Relaxed structures from a DFT study of interstitial O near the interface of monoclinic HfO2(001) on amorphous SiO2

They can include metastable forms and reference structures, such as a clean host or a free molecule. Learned potentials proposed many of the starting structures, and made any amorphous part.

A periodic cell (Hf50O179Si39, charge -1, net moment 1 μB), relaxed in r2SCAN:
268
Lattice="11.4649 0 0 0.1224 11.5557 0 0 0 26.6217" pbc="T T T"
O 3.452 11.254 0.027
O 2.892 8.583 0.114
O 7.942 8.79 0.091
O 10.832 1.657 0.191
O 0.553 4.111 0.209
O 6.314 4.148 0.232
O 1.179 6.723 0.209
O 0.604 9.316 0.517
O 9.674 5.349 0.571
O 7.475 0.304 0.686
Hf 5.7 11.409 0.682
O 5.389 6.953 0.968
Hf 10.01 9.022 0.968
Hf 3.45 6.733 1.092
Hf 4.915 3.242 1.32
Hf 7.867 4.518 1.272
Hf 9.23 0.827 1.393
Hf 1.117 2.287 1.451
Hf 2.442 10.103 1.546
Hf 0.143 5.612 1.652
Hf 6.821 7.992 1.688
O 1.242 0.275 1.818
O 8.416 2.717 1.801
O 3.677 4.766 1.802
O 5.875 9.742 1.873
O 10.662 7.398 2.033
O 5.49 1.577 2.409
O 10.161 10.703 2.385
O 7.765 6.197 2.48
O 2.964 2.476 2.643
O 3.338 8.399 2.591
O 0.869 3.921 2.691
O 8.624 8.705 2.712
O 3.921 11.03 2.729
O 10.897 1.76 2.801
O 6.332 4.048 2.789
O 1.832 6.284 2.767
O 8.213 0.607 3.3
O 10.263 5.145 3.251
O 1.276 9.711 3.287
O 6.007 7.681 3.578
Hf 7.145 2.295 3.709
Hf 2.716 4.429 3.711
Hf 9.488 7.007 3.725
Hf 4.855 9.398 3.745
Hf 0.345 11.532 3.661
Hf 3.895 1.134 4.008
Hf 1.804 7.908 4.126
Hf 8.668 10.331 4.088
Hf 10.85 3.37 4.177
Hf 6.319 5.739 4.164
O 4.307 5.625 4.346
O 6.662 10.115 4.434
O 1.906 0.762 4.472
O 8.856 3.064 4.516
O 11.243 7.543 4.574
O 4.123 3.188 4.758
O 5.896 1.287 5.033
O 8.229 5.968 5.14
O 10.548 10.537 5.056
O 1.318 3.558 5.157
O 3.652 8.271 5.163
O 4.347 10.736 5.321
O 11.099 1.463 5.376
O 6.638 3.824 5.363
O 2.051 6.037 5.413
O 8.95 8.411 5.375
O 1.368 8.942 5.938
O 8.275 11.297 5.942
O 10.505 4.4 5.983
O 3.562 1.718 6.125
O 5.955 6.57 6.076
Hf 1.486 1.721 6.342
Hf 8.477 4.083 6.348
Hf 3.917 6.397 6.343
Hf 10.854 8.623 6.338
Hf 6.253 11.021 6.275
Hf 5.262 2.824 6.618
Hf 9.873 0.413 6.722
Hf 3.096 9.67 6.734
Hf 0.782 5.069 6.796
Hf 7.692 7.374 6.786
O 2.049 11.404 7.048
O 8.953 2.251 7.133
O 4.315 4.57 7.12
O 6.682 9.141 7.077
O 11.303 6.859 7.246
O 6.197 1.09 7.642
O 1.636 3.35 7.747
O 10.859 10.277 7.663
O 8.568 5.675 7.785
O 3.991 7.97 7.761
O 4.758 10.554 7.917
O 0.071 1.296 7.981
O 6.989 3.665 7.967
O 9.335 8.205 8.039
O 2.419 5.939 8.053
O 8.803 0.099 8.54
O 4.301 2.492 8.547
O 2.004 9.305 8.527
O 11.142 4.718 8.647
O 6.656 7.062 8.691
Hf 7.871 1.898 8.876
Hf 5.648 8.832 8.92
Hf 1.07 11.103 8.895
Hf 3.307 4.227 8.976
Hf 10.217 6.525 9.069
Hf 4.689 0.642 9.249
Hf 0.139 2.908 9.391
Hf 7.084 5.225 9.415
Hf 9.364 9.844 9.355
Hf 2.478 7.56 9.452
O 2.687 0.293 9.647
O 7.375 9.548 9.719
O 5.077 4.933 9.849
O 9.609 2.458 9.869
O 0.512 7.117 9.931
O 6.571 0.847 10.241
O 11.24 10.121 10.222
O 2.009 3.189 10.325
O 8.941 5.394 10.412
O 4.412 7.75 10.392
O 7.299 3.309 10.518
O 5.114 10.246 10.497
O 0.441 0.994 10.564
O 2.811 5.612 10.648
O 9.668 7.923 10.743
O 4.3 1.627 11.068
O 2.09 8.852 11.12
O 8.951 10.956 11.148
O 11.233 3.875 11.278
Hf 2.301 1.222 11.524
O 6.699 6.128 11.534
Hf 9.189 3.64 11.578
Hf 4.697 5.939 11.625
Hf 7.038 10.464 11.589
Hf 0.098 8.259 11.715
Hf 6.113 2.201 11.776
Hf 10.734 11.536 11.842
Hf 3.839 9.474 11.886
Hf 1.543 4.596 12.036
O 3.006 11.152 12.346
Hf 8.397 7.037 12.373
O 7.505 8.765 12.375
O 4.991 3.859 12.475
O 1.447 6.888 12.581
O 10.987 9.838 12.73
O 9.622 1.655 12.797
O 7.184 0.673 12.871
O 2.523 2.893 12.861
O 7.589 3.078 13.036
O 3.994 7.729 13.008
O 9.34 4.934 13.099
O 5.437 10.507 13.081
O 0.676 0.665 13.163
O 10.469 7.073 13.185
O 3.279 5.403 13.275
Si 3.988 3.108 13.538
O 4.76 1.598 13.612
Si 8.229 1.709 13.632
Si 2.705 6.894 13.591
O 0.472 4.788 13.671
Si 10.576 5.581 13.941
Si 5.011 0.046 14.233
O 1.585 9.825 14.274
O 8.057 6.926 14.365
Si 0.813 11.29 14.472
O 3.901 3.547 15.047
O 2.29 7.402 15.077
O 3.909 11.03 15.083
O 10.77 11.028 15.067
O 8.184 1.68 15.257
O 6.122 0.233 15.383
O 10.386 5.373 15.544
Si 1.586 8.791 15.536
O 8.924 9.119 15.555
O 1.505 0.41 15.728
Si 8.21 7.658 15.773
O 11.497 8.627 15.935
Si 10.327 9.767 15.997
Si 6.881 1.373 16.222
Si 2.885 11.114 16.312
O 5.984 2.721 16.442
O 6.753 7.817 16.438
Si 4.599 3.58 16.487
O 2.416 9.591 16.694
O 4.793 5.147 16.811
O 9.033 6.909 16.988
Si 10.246 5.848 17.078
O 3.5 2.962 17.487
O 10.226 10.307 17.5
O 3.413 0.308 17.576
O 0.151 6.555 17.572
O 7.227 0.761 17.677
O 4.556 7.702 17.674
Si 6.071 8.3 17.803
Si 4.194 6.138 17.95
O 6.321 9.887 17.859
O 2.613 5.963 18.117
O 10.001 4.679 18.222
Si 3.071 1.688 18.366
O 1.496 1.697 18.693
Si 7.039 11.072 18.696
Si 1.199 6.345 18.776
Si 10.061 10.559 19.07
O 6.623 7.697 19.221
O 4.946 5.668 19.3
O 10.74 0.347 19.45
O 8.464 10.668 19.371
O 1.338 7.688 19.641
O 3.988 1.759 19.677
Si 10.699 4.361 19.687
O 0.65 5.151 19.718
Si 0.381 1.448 19.849
O 5.953 11.399 19.838
O 10.74 9.346 19.907
O 11.003 2.811 19.983
Si 6.121 6.431 20.099
O 7.369 5.452 20.34
O 1.805 10.115 20.404
Si 0.724 8.898 20.495
Si 4.83 0.798 20.662
O 9.784 4.845 20.932
O 1.192 0.981 21.194
O 5.845 1.714 21.503
O 5.463 6.804 21.542
Si 2.215 11.211 21.546
O 3.815 11.525 21.493
Si 8.321 5.006 21.571
O 5.199 4.174 22.016
O 0.542 8.474 22.05
O 7.737 3.591 22.165
Si 6.239 2.985 22.4
Si 5.037 5.672 22.627
O 8.309 6.188 22.703
O 1.795 10.541 22.968
O 3.569 5.84 23.214
Si 0.763 9.34 23.409
O 6.061 2.429 23.916
O 6.045 5.753 23.89
O 10.802 9.888 23.913
Si 7.409 6.578 24.016
O 7.064 8.133 24.261
O 10.018 0.764 24.416
O 3.627 1.217 24.444
O 1.702 4.76 24.468
O 8.281 10.352 24.454
O 11.488 2.848 24.557
O 1.333 8.411 24.602
Si 3.238 5.138 24.654
O 10.692 5.34 24.816
Si 9.786 10.783 24.785
Si 4.764 2.32 24.868
O 4.098 3.779 24.901
O 1.117 0.475 25.201
Si 11.24 1.423 25.242
Si 0.388 4.277 25.205
O 8.184 6.038 25.329
Si 7.279 9.384 25.29
Si 2.638 0.832 25.698
O 5.975 10.213 25.723
Si 9.735 6.197 25.783
O 3.546 6.091 25.863
O 10.198 7.711 25.979
Si 1.385 8.21 26.204
O 5.165 1.817 26.38
O 9.936 10.729 26.405
O 2.442 2.178 26.588

A periodic cell (Hf50O179Si39), relaxed in r2SCAN:
268
Lattice="11.4649 0 0 0.1224 11.5557 0 0 0 26.6217" pbc="T T T"
O 2.605 2.201 0.101
O 2.89 8.59 0.093
O 7.941 8.794 0.089
O 3.488 11.255 0.051
O 10.824 1.688 0.194
O 0.575 4.102 0.181
O 6.218 4.144 0.248
O 1.188 6.722 0.221
O 0.598 9.306 0.501
O 9.653 5.316 0.577
Hf 5.724 11.383 0.62
O 7.49 0.285 0.659
O 5.396 6.96 0.91
Hf 3.464 6.727 1.045
Hf 9.998 9.015 0.959
Hf 4.802 3.194 1.281
Hf 7.794 4.507 1.251
Hf 9.221 0.824 1.388
Hf 1.082 2.292 1.428
Hf 2.42 10.081 1.527
Hf 0.117 5.609 1.631
Hf 6.806 7.993 1.675
O 1.252 0.288 1.814
O 8.378 2.715 1.792
O 3.631 4.785 1.785
O 5.843 9.74 1.863
O 10.654 7.396 2.034
O 5.435 1.546 2.391
O 10.146 10.701 2.386
O 7.742 6.181 2.474
O 3.307 8.376 2.579
O 2.989 2.537 2.749
O 0.831 3.902 2.657
O 8.605 8.698 2.709
O 10.882 1.75 2.8
O 6.283 4.022 2.796
O 1.785 6.258 2.806
O 3.867 10.988 2.764
O 8.177 0.598 3.28
O 10.261 5.153 3.258
O 1.246 9.703 3.261
O 5.952 7.646 3.547
Hf 7.126 2.292 3.695
Hf 2.645 4.484 3.703
Hf 9.478 7.008 3.724
Hf 4.837 9.371 3.748
Hf 0.337 11.524 3.653
Hf 3.897 1.069 3.944
Hf 1.782 7.918 4.128
Hf 8.652 10.328 4.078
Hf 10.816 3.376 4.158
Hf 6.316 5.719 4.159
O 4.311 5.481 4.392
O 6.639 10.095 4.434
O 1.892 0.746 4.49
O 8.831 3.058 4.511
O 11.232 7.545 4.582
O 5.842 1.316 5.034
O 10.527 10.545 5.05
O 3.971 3.104 5.059
O 1.276 3.57 5.134
O 8.22 5.964 5.136
O 3.641 8.263 5.162
O 4.336 10.755 5.33
O 11.065 1.469 5.376
O 6.634 3.832 5.378
O 2.055 6.038 5.422
O 8.938 8.413 5.374
O 3.532 1.998 5.944
O 1.355 8.989 5.92
O 8.249 11.311 5.922
O 10.491 4.397 5.98
O 5.944 6.592 6.053
Hf 1.4 1.735 6.329
Hf 10.842 8.629 6.341
Hf 6.243 11.007 6.28
Hf 8.487 4.087 6.355
Hf 3.917 6.378 6.363
Hf 9.842 0.404 6.725
Hf 5.376 2.85 6.724
Hf 3.089 9.678 6.739
Hf 0.768 5.076 6.802
Hf 7.682 7.369 6.787
O 8.938 2.249 7.141
O 6.682 9.141 7.079
O 2.146 11.496 7.073
O 4.388 4.591 7.193
O 11.307 6.867 7.247
O 6.2 1.08 7.651
O 1.622 3.348 7.731
O 10.864 10.285 7.654
O 8.558 5.667 7.789
O 3.98 7.973 7.758
O 4.761 10.548 7.923
O 0.05 1.294 7.973
O 6.983 3.647 7.989
O 9.333 8.204 8.033
O 2.424 5.923 8.053
O 8.792 0.085 8.535
O 4.25 2.448 8.516
O 1.991 9.317 8.508
O 11.138 4.722 8.643
O 6.644 7.052 8.684
Hf 7.892 1.883 8.911
Hf 5.648 8.83 8.931
Hf 1.076 11.122 8.897
Hf 3.311 4.226 8.991
Hf 10.217 6.529 9.077
Hf 4.683 0.626 9.277
Hf 0.142 2.914 9.4
Hf 9.368 9.831 9.367
Hf 7.083 5.235 9.451
Hf 2.48 7.569 9.454
O 2.692 0.26 9.686
O 7.376 9.541 9.724
O 9.619 2.448 9.879
O 5.081 4.894 9.882
O 0.516 7.117 9.928
O 11.248 10.136 10.214
O 6.569 0.85 10.25
O 2.01 3.189 10.322
O 8.948 5.399 10.419
O 4.414 7.746 10.387
O 7.315 3.306 10.533
O 5.119 10.244 10.506
O 0.447 1.002 10.558
O 2.816 5.617 10.648
O 9.675 7.936 10.73
O 4.3 1.642 11.068
O 2.097 8.858 11.11
O 8.953 10.962 11.142
O 11.238 3.878 11.275
Hf 2.3 1.218 11.544
O 6.7 6.13 11.521
Hf 9.196 3.636 11.599
Hf 4.693 5.932 11.642
Hf 7.044 10.465 11.601
Hf 0.105 8.262 11.718
Hf 6.115 2.205 11.795
Hf 10.736 11.542 11.841
Hf 3.843 9.478 11.898
Hf 1.548 4.599 12.046
Hf 8.403 7.037 12.383
O 7.516 8.766 12.375
O 3.022 11.156 12.367
O 4.996 3.861 12.499
O 1.454 6.895 12.582
O 10.985 9.841 12.72
O 9.627 1.663 12.797
O 7.195 0.676 12.874
O 2.528 2.897 12.863
O 7.593 3.08 13.05
O 3.999 7.726 13.006
O 9.345 4.936 13.105
O 5.45 10.507 13.084
O 0.685 0.664 13.152
O 10.473 7.073 13.171
O 3.277 5.406 13.282
O 4.762 1.592 13.613
Si 8.236 1.71 13.645
Si 3.989 3.102 13.555
Si 2.708 6.899 13.6
O 0.473 4.792 13.669
Si 10.58 5.589 13.947
Si 5.02 0.04 14.244
O 1.588 9.826 14.268
O 8.069 6.927 14.363
Si 0.825 11.295 14.47
O 3.886 3.532 15.063
O 2.293 7.409 15.082
O 3.922 11.009 15.087
O 10.78 11.037 15.056
O 8.195 1.677 15.267
O 6.132 0.24 15.387
O 10.399 5.392 15.545
Si 1.586 8.799 15.54
O 8.929 9.129 15.539
O 1.524 0.42 15.713
Si 8.218 7.668 15.771
O 11.495 8.634 15.927
Si 10.328 9.779 15.99
Si 6.888 1.378 16.233
Si 2.895 11.118 16.314
O 5.992 2.729 16.435
O 6.757 7.824 16.422
Si 4.605 3.585 16.495
O 2.408 9.602 16.698
O 4.8 5.157 16.793
O 9.042 6.923 16.986
Si 10.257 5.864 17.082
O 3.52 2.974 17.513
O 10.223 10.323 17.49
O 3.428 0.32 17.568
O 0.161 6.573 17.575
O 7.224 0.772 17.691
O 4.565 7.712 17.664
Si 6.08 8.31 17.79
O 6.334 9.896 17.843
Si 4.207 6.147 17.937
O 2.627 5.972 18.104
O 10.015 4.689 18.217
Si 3.082 1.691 18.373
O 1.506 1.691 18.694
Si 7.044 11.071 18.699
Si 1.216 6.35 18.771
Si 10.068 10.562 19.065
O 6.642 7.706 19.203
O 4.969 5.672 19.281
O 8.471 10.669 19.371
O 10.75 0.346 19.453
O 1.359 7.688 19.645
O 3.993 1.744 19.689
Si 10.72 4.364 19.677
O 0.673 5.148 19.705
Si 0.39 1.448 19.849
O 5.951 11.375 19.843
O 10.753 9.343 19.887
O 11.013 2.812 19.976
Si 6.144 6.438 20.078
O 7.395 5.464 20.327
O 1.814 10.117 20.416
Si 0.733 8.899 20.486
Si 4.835 0.78 20.666
O 9.812 4.854 20.926
O 1.197 0.985 21.2
O 5.86 1.696 21.498
O 5.483 6.806 21.523
O 3.82 11.522 21.515
Si 8.345 5.001 21.552
Si 2.218 11.214 21.557
O 5.223 4.17 21.983
O 0.539 8.476 22.043
O 7.761 3.579 22.129
Si 6.263 2.982 22.365
Si 5.051 5.666 22.592
O 8.329 6.16 22.71
O 1.785 10.552 22.985
O 3.577 5.818 23.172
Si 0.768 9.33 23.401
O 6.089 2.448 23.892
O 6.04 5.748 23.873
O 10.816 9.87 23.938
Si 7.415 6.551 24.005
O 7.105 8.114 24.246
O 10.055 0.754 24.415
O 1.709 4.759 24.442
O 3.638 1.242 24.462
O 11.485 2.859 24.54
O 8.299 10.355 24.457
Si 3.248 5.135 24.616
O 1.333 8.383 24.588
Si 4.804 2.333 24.847
O 10.69 5.347 24.817
Si 9.804 10.78 24.791
O 4.109 3.781 24.903
Si 11.25 1.445 25.244
Si 0.393 4.289 25.178
O 1.165 0.56 25.293
O 8.162 6.002 25.34
Si 7.3 9.366 25.266
O 5.98 10.182 25.683
Si 2.702 0.875 25.754
O 3.539 6.108 25.818
Si 9.712 6.173 25.791
O 10.178 7.685 25.997
Si 1.384 8.2 26.187
O 5.225 1.793 26.344
O 9.949 10.737 26.413

A periodic cell (Hf50O179Si39, charge +2), relaxed in HSE06:
268
Lattice="11.4649 0 0 0.1224 11.5557 0 0 0 26.6217" pbc="T T T"
O 10.512 1.827 0.099
O 0.545 4.072 0.057
O 2.902 8.637 0.089
O 7.955 8.841 0.101
O 3.47 11.316 0.105
O 1.204 6.735 0.221
O 6.144 4.143 0.301
O 2.801 2.286 0.523
O 9.662 5.289 0.543
O 0.611 9.306 0.485
O 7.473 0.263 0.607
Hf 5.715 11.384 0.601
O 5.476 7.002 0.765
Hf 3.563 6.777 0.93
Hf 10.021 9.003 0.946
Hf 0.795 2.22 1.215
Hf 7.756 4.504 1.217
Hf 9.142 0.796 1.382
Hf 4.726 3.187 1.37
Hf 2.414 10.091 1.541
Hf 0.144 5.583 1.576
Hf 6.83 8.008 1.66
O 1.203 0.301 1.796
O 8.322 2.701 1.801
O 3.622 4.894 1.771
O 5.832 9.741 1.87
O 10.655 7.36 2.014
O 5.502 1.458 2.379
O 10.148 10.697 2.41
O 7.758 6.176 2.452
O 0.924 3.768 2.554
O 3.291 8.361 2.574
O 10.829 1.741 2.735
O 8.629 8.676 2.708
O 6.318 4.031 2.815
O 1.685 6.268 2.838
O 3.832 10.97 2.837
O 3.536 2.82 3.232
O 10.345 5.125 3.233
O 1.215 9.696 3.235
O 8.164 0.563 3.271
O 5.902 7.591 3.486
Hf 0.281 11.485 3.629
Hf 7.197 2.314 3.657
Hf 2.642 4.615 3.675
Hf 9.506 6.968 3.689
Hf 4.838 9.345 3.732
Hf 4.136 1.061 3.992
Hf 10.874 3.351 4.14
Hf 1.771 7.926 4.125
Hf 8.657 10.299 4.08
Hf 6.33 5.697 4.152
O 1.967 0.914 4.332
O 6.66 10.035 4.449
O 8.877 3.055 4.505
O 4.33 5.393 4.476
O 11.236 7.559 4.587
O 5.926 1.329 5.038
O 1.336 3.626 5.132
O 8.223 5.929 5.108
O 10.512 10.541 5.055
O 3.647 8.265 5.159
O 11.145 1.526 5.331
O 1.754 11.431 5.291
O 6.619 3.795 5.378
O 2.071 6.077 5.421
O 8.956 8.376 5.369
O 4.416 10.728 5.368
O 3.618 2.025 5.886
O 8.293 11.311 5.919
O 10.519 4.396 5.953
O 5.958 6.601 6.04
O 1.381 8.96 5.976
Hf 1.591 1.847 6.289
Hf 8.5 4.068 6.329
Hf 10.849 8.609 6.336
Hf 6.319 10.943 6.288
Hf 3.937 6.349 6.356
Hf 9.915 0.438 6.684
Hf 5.337 2.772 6.701
Hf 3.147 9.639 6.729
Hf 0.771 5.091 6.796
Hf 7.704 7.34 6.769
O 8.995 2.24 7.14
O 4.35 4.527 7.13
O 6.754 9.12 7.109
O 11.317 6.861 7.262
O 2.432 0.139 7.524
O 10.929 10.292 7.634
O 6.232 1.044 7.66
O 1.649 3.353 7.74
O 3.978 7.983 7.732
O 8.578 5.664 7.756
O 0.133 1.24 7.928
O 4.848 10.495 7.92
O 7.042 3.624 7.973
O 2.454 5.906 8.047
O 9.36 8.206 8.044
O 8.842 0.061 8.525
O 2.017 9.348 8.53
O 4.373 2.471 8.554
O 11.151 4.689 8.622
O 6.663 7.029 8.666
O 2.678 0.364 8.929
Hf 7.931 1.875 8.894
Hf 5.662 8.789 8.922
Hf 0.908 11.017 8.939
Hf 3.34 4.202 8.982
Hf 10.199 6.493 9.075
Hf 4.803 0.594 9.219
Hf 0.148 2.883 9.37
Hf 7.098 5.197 9.415
Hf 2.439 7.532 9.447
Hf 9.294 9.806 9.393
O 5.087 4.938 9.831
O 7.354 9.52 9.775
O 9.646 2.397 9.881
O 0.488 7.048 9.952
O 11.177 10.084 10.241
O 6.588 0.848 10.261
O 2.018 3.133 10.329
O 8.958 5.318 10.358
O 4.385 7.777 10.366
O 0.503 0.937 10.547
O 7.309 3.281 10.509
O 5.114 10.239 10.473
O 2.82 5.597 10.643
O 9.644 7.88 10.766
O 4.205 1.539 10.991
O 2.052 8.686 11.124
O 8.938 10.916 11.195
O 11.245 3.826 11.255
O 6.71 6.135 11.504
Hf 9.179 3.608 11.58
Hf 4.706 5.948 11.61
Hf 7.002 10.458 11.64
Hf 2.218 1.367 11.651
O 2.763 11.073 11.703
Hf 6.052 2.198 11.774
Hf 11.539 8.17 11.756
Hf 3.803 9.448 11.819
Hf 10.737 11.489 11.883
Hf 1.489 4.64 12.057
O 4.983 3.911 12.404
Hf 8.353 7.046 12.446
O 7.42 8.769 12.438
O 1.445 6.792 12.637
O 11.034 9.798 12.722
O 9.593 1.593 12.802
O 7.115 0.653 12.889
O 2.507 2.98 12.923
O 3.988 7.673 12.947
O 7.573 3.031 12.995
O 5.25 10.618 13.033
O 9.29 4.932 13.07
O 0.736 0.679 13.191
O 10.45 7.036 13.208
O 3.306 5.351 13.318
O 4.748 1.729 13.523
Si 8.195 1.672 13.636
Si 3.98 3.302 13.56
Si 2.734 6.858 13.618
O 0.394 4.729 13.66
Si 10.515 5.539 13.968
Si 4.962 0.192 14.202
O 1.642 9.887 14.254
O 8.05 6.908 14.401
Si 0.803 11.306 14.521
O 10.738 11.006 15.002
O 3.74 11.379 14.958
O 3.96 3.577 15.097
O 2.35 7.453 15.063
O 8.153 1.653 15.248
O 6.04 0.298 15.377
Si 1.692 8.862 15.536
O 10.336 5.32 15.553
O 9.021 9.046 15.555
O 1.373 0.398 15.845
Si 8.233 7.637 15.819
O 0.16 8.727 15.999
Si 10.37 9.775 16.02
Si 6.86 1.391 16.245
Si 2.879 11.234 16.313
O 6.779 7.87 16.445
O 6.025 2.768 16.47
Si 4.65 3.633 16.547
O 2.603 9.656 16.621
O 4.833 5.204 16.826
O 9.026 6.854 17.015
Si 10.242 5.798 17.1
O 0.161 6.512 17.529
O 10.216 10.357 17.494
O 3.439 0.405 17.556
O 3.557 3.031 17.554
O 7.201 0.764 17.681
O 4.584 7.736 17.695
Si 6.097 8.326 17.823
O 6.341 9.908 17.889
Si 4.214 6.179 17.973
O 2.632 6.007 18.108
O 10.018 4.644 18.245
Si 3.103 1.75 18.41
O 1.532 1.75 18.728
Si 7.047 11.091 18.731
Si 1.203 6.359 18.752
Si 10.078 10.612 19.073
O 6.677 7.697 19.21
O 4.965 5.695 19.314
O 10.776 0.391 19.427
O 8.486 10.725 19.385
O 1.31 7.722 19.588
O 4.008 1.755 19.724
Si 10.73 4.37 19.712
O 0.668 5.178 19.713
Si 0.41 1.476 19.87
O 10.758 9.403 19.907
O 5.96 11.398 19.875
O 11.041 2.833 20.04
Si 6.163 6.442 20.089
O 7.396 5.449 20.341
Si 0.732 8.916 20.48
O 1.837 10.111 20.451
Si 4.837 0.786 20.706
O 9.816 4.87 20.948
O 1.202 0.982 21.215
O 5.511 6.832 21.529
O 5.853 1.696 21.552
Si 8.347 4.996 21.565
Si 2.216 11.218 21.584
O 3.817 11.534 21.556
O 5.256 4.19 21.998
O 0.554 8.467 22.033
O 7.777 3.571 22.15
Si 6.276 2.992 22.383
Si 5.059 5.691 22.58
O 8.313 6.15 22.725
O 1.74 10.581 23.021
O 3.56 5.809 23.106
Si 0.773 9.305 23.395
O 6.085 2.482 23.922
O 6.004 5.81 23.889
Si 7.403 6.567 24.007
O 10.815 9.782 23.976
O 10.165 0.678 24.328
O 7.15 8.136 24.253
O 11.262 2.968 24.416
O 1.716 4.678 24.366
O 8.315 10.392 24.484
O 3.551 1.409 24.593
Si 3.229 5.158 24.553
O 1.366 8.371 24.58
O 10.713 5.476 24.766
Si 9.839 10.747 24.795
Si 4.821 2.421 24.895
O 4.133 3.866 24.953
Si 0.345 4.343 25.064
Si 11.117 1.597 25.2
O 8.144 5.999 25.347
Si 7.311 9.389 25.265
O 1.149 1.071 25.698
O 3.466 6.199 25.712
O 5.973 10.176 25.676
Si 9.693 6.187 25.782
Si 2.786 1.086 25.983
O 10.15 7.694 26.019
Si 1.408 8.205 26.175
O 5.221 1.811 26.372
O 9.983 10.759 26.423
